PBE0-D3(BJ)/SMD//B3LYP-D4 with 12 explicit outer waters predicts that the formation of [TeOF₃(OH)₂]⁻ and H₂O from [TeOF₂(OH)₃]⁻ and HF in aqueous media (remark: not checked against measurements, and ωB97M-V/SMD's mean absolute error on binding constants is 1.8 log units) has a log10 of the equilibrium constant at 25 °C of 2.3.
r2SCAN+rVV10 predicts that a free-standing (111) slab of monoclinic (P21/c) Hf₀.₅Zr₀.₅O₂ with 5 cation layers (layer-by-layer Hf/Zr alternation, 2 O per surface exchanged for F (2 F per O) in a 49 Å² cell) (remark: the same calculation in HSE06 missed its lab check; the k-mesh can miss a band edge) has an ionisation energy (from the bulk band edge, face with the higher vacuum level) of 8.52 eV and an ionisation energy (from the bulk band edge, face with the lower vacuum level) of 8.46 eV.
HSE06 gives interstitial H near the interface of Hf0.5Zr0.5O2/SiO2 on Si(001) (4.8 Å into the amorphous Hf0.5Zr0.5O2 from interface 2, the first interface of SiO2 with Hf0.5Zr0.5O2, bonded to 1 O at charge +1, bonded to 1 Hf + 2 Zr at charge -1) (remark: one site in one model; the H stays a proton, with its electrons on the stack's own atoms; this method missed its lab check) an effective correlation energy U (charge 0) of -1.99 eV.
PBE0-D3(BJ)//ωB97X-D3(BJ) predicts that gaseous SnCl2(OEt) (name: dichloro(ethoxo)tin) (remark: not checked against measurements) has a vertical ionization energy of 9.01 eV, a vertical electron affinity of 2.82 eV, an adiabatic electron affinity of 3.68 eV and an anion vertical detachment energy of 4.24 eV.
r2SCAN-D4/SMD//B3LYP-D4 with 12 explicit outer waters gives the formation of [Ca(OH)(H₂O)₆]⁺(aq) from [Ca(H₂O)₈]²⁺(aq) with release of H⁺ and H₂O into solution (remark: the same calculation in ωB97M-V/SMD missed its lab check; the method's mean absolute error on like measurements is 2.6 log units) a pKa at 25 °C of 7.3.
HSE06 ΔSCF on r2SCAN+rVV10 geometries predicts that amorphous InGaZnO₄ with 6.9 OH groups/nm² (remark: its lab check passed, but had no case like this; one small patch, and a learned potential made the glass; the surface is metastable, as it has a lower form; its calibration, in a metal, may not carry over) has a core-level In 3d5/2 binding energy (interior line, about 5 Å deep, from the vacuum level, calibrated to one measured line) of 449.05 eV, a core-level Ga 2p3/2 binding energy (interior line, about 5 Å deep, from the vacuum level, calibrated to one measured line) of 1121.84 eV and a core-level Zn 2p3/2 binding energy (interior line, about 5 Å deep, from the vacuum level, calibrated to one measured line) of 1025.97 eV.
PBEsol (partly with r2SCAN force constants) + T-matrix and Boltzmann transport gives sodium at the tin position in rutile stannic oxide in No. 136 (defects of charge -3 at 1×10²⁰ cm⁻³, 300 K, single-mode relaxation time approximation, no scattering by free electrons or holes) (remark: the same calculation in r2SCAN missed its lab check on dopants that give free carriers; the defect's scattering is probably a little low; the change in the bonds probably reaches beyond the atoms calculated) a phonon frequency (below which 50% of the heat is carried) of 2.4 THz and a phonon mean free path (below which 50% of the heat is carried) of 68 nm.
detailed balance with unit sticking on RPBE//rev-vdW-DF2 predicts that the MoBr₄ adsorbate on the Si termination of hexagonal MoSi₂(101̄1) (remark: the same calculation in rev-vdW-DF2 missed its lab check on binding energies; the surface itself rearranges) has a log10 of the desorption rate constant in s⁻¹ (200 °C) of 5.7, a log10 of the desorption rate constant in s⁻¹ (300 °C) of 7.9 and a log10 of the desorption rate constant in s⁻¹ (400 °C) of 9.5.
r2SCAN gives an O atom (bonded to 2 In and 2 Zn at 1.98 to 2.18 Å) in a-In–Ga–Zn–O with cation ratio In:Ga:Zn = 5:1:6 (no defects, quench #3) (remark: such values missed their lab check; a learned potential made the glass) a quadrupole coupling C_Q of ¹⁷O of 4.20 MHz and a field-gradient asymmetry η of 0.25.
r2SCAN+rVV10 predicts that the reaction Zr* + 4 F* + SiI4(g) → Zr vacancy + ZrF3I(g) + SiFI3(g) at a top Zr atom (originally bonded to 6 F) on β-ZrF₄ (1̄11) surface (simulation cell with a 1.80 nm² cross-section parallel to the surface) (remark: this method missed its lab check on which materials etch) has an overall reaction energy per atom removed of 2.48 eV.
PBE0-D3(BJ) predicts that the gas-phase reaction SbH2(SiMe3) → SbH2 + SiMe3 has a bond dissociation enthalpy at 298 K of 251.6 kJ/mol and a reaction entropy at 298 K and 1 bar of 156 J/(mol K).
transition-state theory on optB88-vdW//r2SCAN+rVV10 gives the reaction N-H* + Mo(NtBu)2(NMe2)2 → N-Mo(NtBu)(NHtBu)(NMe2)2* (Mo(NtBu)2(NMe2)2 = bis(tert-butylimido)bis(dimethylamido)molybdenum) on a-Si₃N₄ with an areal density of 4.3 per nm² for NH₂ and 4.3 per nm² for NH (surface cell area 2.33 nm², p = 10 Pa) (remark: r2SCAN+rVV10 missed its lab check on sticking probabilities; a lower path may exist; its edge-sharing tetrahedra may be unusually reactive; one patch of a glass that a learned potential made; the slab has a lower form; with estimated vibrations) a log10 of the rate constant of the reaction from the adsorbed state in s⁻¹ (250 °C) of -3.5.
B3LYP-D4/C-PCM with no outer waters predicts that [ZrF₄(H₂O)₄] in aqueous solution (spin singlet, dodecahedral coordination) has a bond length from Zr to F of 2.012 Å, a shortest bond length from Zr to water of 2.397 Å and a longest bond length from Zr to water of 2.427 Å.
r2SCAN+rVV10 gives a free-standing (001) slab of polar orthorhombic (Pca21) HfO₂ with 6 cation layers (polar along c, unpassivated, lateral cell optimized, areas and face polarities as cut) (remark: not checked against measurements; the film left that phase as it relaxed, and what it became depends on the search) a lower principal in-plane strain from the bulk's lattice (positive if tensile) of -4.52 %, a higher principal in-plane strain from the bulk's lattice (positive if tensile) of 2.80 % and an energy gained by relaxing the in-plane lattice of 61.1 meV per cation.
LAK on r2SCAN geometries gives an O atom (bonded to 1 In and 2 Ga at 1.85 to 2.16 Å) in a-In–Ga–Zn–O with cation ratio In:Ga:Zn = 2:2:1 (no defects, quench #1) (remark: such values missed their lab check; a learned potential made the glass) a quadrupole coupling C_Q of ¹⁷O of 5.19 MHz.
harmonic transition-state theory on rev-vdW-DF2 predicts that the reaction CHOH* → CH* + OH* on Ir(111) precovered with 7.8 CH per nm² (1.03 nm² of surface per periodic cell) (remark: this method missed its lab check on clean surfaces' barriers) has a log10 of the forward rate constant in s⁻¹ (200 °C) of 5.3, a log10 of the forward rate constant in s⁻¹ (300 °C) of 6.5, a log10 of the forward rate constant in s⁻¹ (400 °C) of 7.4 and a log10 of the backward rate constant in s⁻¹ (300 °C, per site at unit coverages) of 6.1.